Computed values

## RuSn (P63/mmc, #194)
HSE06 results
softest optical mode frequency at q = 0 (negative if unstable): 123.6 cm⁻¹

## Rb2Se (Fdd2, #43)
r2SCAN results
crystallographic density Dx: 3.352 g/cm³
mean nearest-neighbour distance: 3.369 angstrom
unit-cell parameter a: 10.17 angstrom
length of lattice vector b: 18.59 angstrom
c lattice constant: 5.239 angstrom
⟨d⟩ from the Rb site to its 8 NNs: 3.622 angstrom
observed: Rb2Se (cubic, Fm-3m): density 3.16 g/cm³

## Sn2TiSe6 (C2/m, #12)
LDA results
electronic density of states near the Fermi level (within about 0.2 eV): 0.396 states/eV per atom

## MnAu2Ga (Fm-3m, #225), under uniaxial strain of -1.2% in the [110] direction
PBEsol results
net magnetization: 0.97 Bohr magnetons per atom

## Au3Li (P4/mmm, #123)
BEEF-vdW results
E_f: -0.27 eV per atom

## Sn5SSe2Te2 (R3m, #160), at the lattice parameters of Ge5SSe2Te2
HSE06 results
computed bandgap: 0.00 eV

## YZr2Pt2Rh (I4mm, #107)
rev-vdW-DF2 results
remark: doubtful: it includes the strain energy of another functional's geometry
excess enthalpy over a mechanical mixture of P4/mmm YZr2Rh3 and P4/mmm YZr2Pt3: -0.260 meV per atom

## Pt3Si2 (Cmcm)
PET-OMat-S (machine-learned potential) results
E_f: -0.67 eV per atom